First-principles data

Calculations on a substitutional Sn impurity at the Sb site (Sn(Sb)) in AlInAsSb (space group P3m1) (1 in 9) with MACE-MPA-0 (machine-learned potential) yield a ΔE_sub of 0.60 eV. Calculations on a substitutional Ge impurity at the Al site (Ge(Al)) in a sheet of aluminium trichloride (12.5% Ge) with HSE06+D3(BJ) yield a theoretical largest energy gap near the Fermi level of 3.732 eV, a theoretical energy gap between occupied and unoccupied states of 1.104 eV, a total magnetization of the cell of 1 μ_B and a highest spin magnetic moment among all atomic sites of 0.294 μ_B. Calculations on BiFe2AlO6 (space group R3) with r2SCAN yield a highest spin magnetic moment among all atomic sites of 3.977 μ_B. Calculations on AlInCu2O4 (space group C2/m) with SevenNet-0 (machine-learned potential) (remark: without LO-TO splitting) yield a highest Γ-point phonon frequency of 671 1/cm.